Simulation summary

Calculations on cubic BaSrTiSnO6 [F-43m] with AM05+U yield a volume of 13.1 Å³/atom.